## Al(N(CH₃)₂)3 adsorbed on Al/Sc-terminated Al₃Sc(111)
detailed balance with unit sticking on r²SCAN+rVV10//rev-vdW-DF2 results
remark: the same calculation in rev-vdW-DF2 missed its lab check on binding energies
common logarithm of the desorption rate coefficient k_des in s⁻¹ at 200 °C: -3.4
common logarithm of the desorption rate coefficient k_des in s⁻¹ at 300 °C: 0.4
common logarithm of the desorption rate coefficient k_des in s⁻¹ at 400 °C: 3.0

## AlHCl2 adsorbed on Al/Ir-terminated IrAl(110)
detailed balance with unit sticking on r²SCAN+rVV10//rev-vdW-DF2 results
remark: the same calculation in rev-vdW-DF2 missed its lab check on binding energies; a bond is so stretched that an adsorbate may be little more than its pieces
common logarithm of the desorption rate coefficient k_des in s⁻¹ at 200 °C: -19.0
common logarithm of the desorption rate coefficient k_des in s⁻¹ at 300 °C: -12.9
common logarithm of the desorption rate coefficient k_des in s⁻¹ at 400 °C: -8.5

## BF3 adsorbed on Rh(211)
detailed balance with unit sticking on r²SCAN+rVV10//rev-vdW-DF2 results
remark: the same calculation in rev-vdW-DF2 missed its lab check on binding energies; the slab's lower magnetic state isn't used
common logarithm of the desorption rate coefficient k_des in s⁻¹ at 200 °C: 10.8
common logarithm of the desorption rate coefficient k_des in s⁻¹ at 300 °C: 11.4
common logarithm of the desorption rate coefficient k_des in s⁻¹ at 400 °C: 11.7

## CH₃Br on the γ-TiAl(110) surface terminated by Al
detailed balance with unit sticking on r²SCAN+rVV10//rev-vdW-DF2 results
remark: the same calculation in rev-vdW-DF2 missed its lab check on binding energies; the slab's lower magnetic state isn't used
common logarithm of the desorption rate coefficient k_des in s⁻¹ at 200 °C: 11.0
common logarithm of the desorption rate coefficient k_des in s⁻¹ at 300 °C: 11.5
common logarithm of the desorption rate coefficient k_des in s⁻¹ at 400 °C: 11.8

## adsorbed SiBr₂ on Si-terminated tetragonal MoSi₂(112)
detailed balance with unit sticking on RPBE//rev-vdW-DF2 results
remark: the same calculation in rev-vdW-DF2 missed its lab check on binding energies
common logarithm of the desorption rate coefficient k_des in s⁻¹ at 200 °C: 3.1
common logarithm of the desorption rate coefficient k_des in s⁻¹ at 300 °C: 5.5
common logarithm of the desorption rate coefficient k_des in s⁻¹ at 400 °C: 7.2

## AlH3(N(CH3)3) adsorbed on Ir(111)
detailed balance with unit sticking on r²SCAN+rVV10//rev-vdW-DF2 results
remark: the same calculation in rev-vdW-DF2 missed its lab check on binding energies
common logarithm of the desorption rate coefficient k_des in s⁻¹ at 200 °C: -38.0
common logarithm of the desorption rate coefficient k_des in s⁻¹ at 300 °C: -28.4
common logarithm of the desorption rate coefficient k_des in s⁻¹ at 400 °C: -21.7

## H₂O adsorbed on the W(110) surface
detailed balance with unit sticking on r²SCAN+rVV10//rev-vdW-DF2 results
remark: the same calculation in rev-vdW-DF2 missed its lab check on binding energies
common logarithm of the desorption rate coefficient k_des in s⁻¹ at 200 °C: 6.7
common logarithm of the desorption rate coefficient k_des in s⁻¹ at 300 °C: 8.1
common logarithm of the desorption rate coefficient k_des in s⁻¹ at 400 °C: 9.1

## adsorbed CH₃F on Al/Ni-terminated NiAl(110)
detailed balance with unit sticking on r²SCAN+rVV10//rev-vdW-DF2 results
remark: the same calculation in rev-vdW-DF2 missed its lab check on binding energies
common logarithm of the desorption rate coefficient k_des in s⁻¹ at 200 °C: 11.8
common logarithm of the desorption rate coefficient k_des in s⁻¹ at 300 °C: 12.1
common logarithm of the desorption rate coefficient k_des in s⁻¹ at 400 °C: 12.4

## NiCl₂ adsorbed on δ-Ni₂Si(100) (b < a < c setting) with Ni termination
detailed balance with unit sticking on r²SCAN+rVV10//rev-vdW-DF2 results
remark: the same calculation in rev-vdW-DF2 missed its lab check on binding energies
common logarithm of the desorption rate coefficient k_des in s⁻¹ at 200 °C: -21.6
common logarithm of the desorption rate coefficient k_des in s⁻¹ at 300 °C: -14.9
common logarithm of the desorption rate coefficient k_des in s⁻¹ at 400 °C: -10.2

## SiH₃Cl adsorbed on the Cu(111) surface
detailed balance with unit sticking on r²SCAN+rVV10//rev-vdW-DF2 results
remark: the same calculation in rev-vdW-DF2 missed its lab check on binding energies
common logarithm of the desorption rate coefficient k_des in s⁻¹ at 200 °C: 7.6
common logarithm of the desorption rate coefficient k_des in s⁻¹ at 300 °C: 9.1
common logarithm of the desorption rate coefficient k_des in s⁻¹ at 400 °C: 10.1

## H₂ adsorbed on the Mo(321) surface
detailed balance with unit sticking on optB88-vdW//rev-vdW-DF2 results
remark: the same calculation in rev-vdW-DF2 missed its lab check on binding energies
common logarithm of the desorption rate coefficient k_des in s⁻¹ at 200 °C: 10.6
common logarithm of the desorption rate coefficient k_des in s⁻¹ at 300 °C: 11.3
common logarithm of the desorption rate coefficient k_des in s⁻¹ at 400 °C: 11.8

## CoCp(CO)2 adsorbed on Co/Si-terminated CoSi2(110)
detailed balance with unit sticking on r²SCAN+rVV10//rev-vdW-DF2 results
remark: the same calculation in rev-vdW-DF2 missed its lab check on binding energies
common logarithm of the desorption rate coefficient k_des in s⁻¹ at 200 °C: -3.9
common logarithm of the desorption rate coefficient k_des in s⁻¹ at 300 °C: -0.1
common logarithm of the desorption rate coefficient k_des in s⁻¹ at 400 °C: 2.6

## WOCl2 adsorbed on Si-terminated tetragonal WSi2(112)
detailed balance with unit sticking on rev-vdW-DF2 results
remark: this method missed its lab check on binding energies; some starts fell apart, so it may be short-lived
common logarithm of the desorption rate coefficient k_des in s⁻¹ at 200 °C: -24.0
common logarithm of the desorption rate coefficient k_des in s⁻¹ at 300 °C: -16.5
common logarithm of the desorption rate coefficient k_des in s⁻¹ at 400 °C: -11.3

## NiO adsorbed on Ni(111)
detailed balance with unit sticking on rev-vdW-DF2 results
remark: this method missed its lab check on binding energies
common logarithm of the desorption rate coefficient k_des in s⁻¹ at 200 °C: -26.2
common logarithm of the desorption rate coefficient k_des in s⁻¹ at 300 °C: -18.7
common logarithm of the desorption rate coefficient k_des in s⁻¹ at 400 °C: -13.5

## Al(CH₃)BrCl/Al₃Ta(110) (Al-terminated)
detailed balance with unit sticking on rev-vdW-DF2 results
remark: this method missed its lab check on binding energies
common logarithm of the desorption rate coefficient k_des in s⁻¹ at 200 °C: -3.6
common logarithm of the desorption rate coefficient k_des in s⁻¹ at 300 °C: 0.0
common logarithm of the desorption rate coefficient k_des in s⁻¹ at 400 °C: 2.5

## TiBr4 adsorbed on Si-terminated TiSi(210) (axes b < c < a)
detailed balance with unit sticking on optB88-vdW//rev-vdW-DF2 results
remark: the same calculation in rev-vdW-DF2 missed its lab check on binding energies
common logarithm of the desorption rate coefficient k_des in s⁻¹ at 200 °C: -8.4
common logarithm of the desorption rate coefficient k_des in s⁻¹ at 300 °C: -3.9
common logarithm of the desorption rate coefficient k_des in s⁻¹ at 400 °C: -0.9

## SiH₂Cl₂ adsorbed on Si-terminated IrSi(011) (axes b < a < c)
detailed balance with unit sticking on optB88-vdW//rev-vdW-DF2 results
remark: the same calculation in rev-vdW-DF2 missed its lab check on binding energies; some starts fell apart, so it may be short-lived
common logarithm of the desorption rate coefficient k_des in s⁻¹ at 200 °C: 11.2
common logarithm of the desorption rate coefficient k_des in s⁻¹ at 300 °C: 11.9
common logarithm of the desorption rate coefficient k_des in s⁻¹ at 400 °C: 12.4

## atomic I adsorbed on Ru/Si-terminated CsCl-type RuSi(110)
detailed balance with unit sticking on optB88-vdW//rev-vdW-DF2 results
remark: the same calculation in rev-vdW-DF2 missed its lab check on binding energies
common logarithm of the desorption rate coefficient k_des in s⁻¹ at 200 °C: -14.1
common logarithm of the desorption rate coefficient k_des in s⁻¹ at 300 °C: -9.2
common logarithm of the desorption rate coefficient k_des in s⁻¹ at 400 °C: -5.8

## Al(CH3CH(CH2)CH3)2(CH3) adsorbed on Al-terminated Al3Ti(110)
detailed balance with unit sticking on r²SCAN+rVV10//rev-vdW-DF2 results
remark: the same calculation in rev-vdW-DF2 missed its lab check on binding energies; some starts fell apart, so it may be short-lived
common logarithm of the desorption rate coefficient k_des in s⁻¹ at 200 °C: 8.2
common logarithm of the desorption rate coefficient k_des in s⁻¹ at 300 °C: 10.1
common logarithm of the desorption rate coefficient k_des in s⁻¹ at 400 °C: 11.4

## MoOCl₃/Mo₅Si₃(110) (Si-terminated)
detailed balance with unit sticking on r²SCAN+rVV10//rev-vdW-DF2 results
remark: the same calculation in rev-vdW-DF2 missed its lab check on binding energies; a bond is so stretched that an adsorbate may be little more than its pieces
common logarithm of the desorption rate coefficient k_des in s⁻¹ at 200 °C: -17.6
common logarithm of the desorption rate coefficient k_des in s⁻¹ at 300 °C: -11.2
common logarithm of the desorption rate coefficient k_des in s⁻¹ at 400 °C: -6.6

## Ru(acac)3 adsorbed on Ru(0001), acac: acetylacetonate
detailed balance with unit sticking on optB88-vdW//rev-vdW-DF2 results
remark: the same calculation in rev-vdW-DF2 missed its lab check on binding energies; an adsorbed state has a lower form, perhaps behind a barrier
common logarithm of the desorption rate coefficient k_des in s⁻¹ at 200 °C: -10.4
common logarithm of the desorption rate coefficient k_des in s⁻¹ at 300 °C: -4.6
common logarithm of the desorption rate coefficient k_des in s⁻¹ at 400 °C: -0.5

## adsorbed SiI₃N(CH₃)₂ on Si-terminated C54-TiSi₂(111)
detailed balance with unit sticking on r²SCAN+rVV10//rev-vdW-DF2 results
remark: the same calculation in rev-vdW-DF2 missed its lab check on binding energies
common logarithm of the desorption rate coefficient k_des in s⁻¹ at 200 °C: 9.7
common logarithm of the desorption rate coefficient k_des in s⁻¹ at 300 °C: 11.2
common logarithm of the desorption rate coefficient k_des in s⁻¹ at 400 °C: 12.2

## Si-terminated HfSi(210) slab with Si₃H₈ adsorbed (bulk axes b < c < a)
detailed balance with unit sticking on optB88-vdW//rev-vdW-DF2 results
remark: the same calculation in rev-vdW-DF2 missed its lab check on binding energies; an adsorbate has partly split
common logarithm of the desorption rate coefficient k_des in s⁻¹ at 200 °C: -4.4
common logarithm of the desorption rate coefficient k_des in s⁻¹ at 300 °C: -0.2
common logarithm of the desorption rate coefficient k_des in s⁻¹ at 400 °C: 2.7

## CH3C(O)CHCCH2 adsorbed on Si-terminated NiSi2(111)
detailed balance with unit sticking on RPBE//rev-vdW-DF2 results
remark: the same calculation in rev-vdW-DF2 missed its lab check on binding energies
common logarithm of the desorption rate coefficient k_des in s⁻¹ at 200 °C: 4.6
common logarithm of the desorption rate coefficient k_des in s⁻¹ at 300 °C: 7.3
common logarithm of the desorption rate coefficient k_des in s⁻¹ at 400 °C: 9.2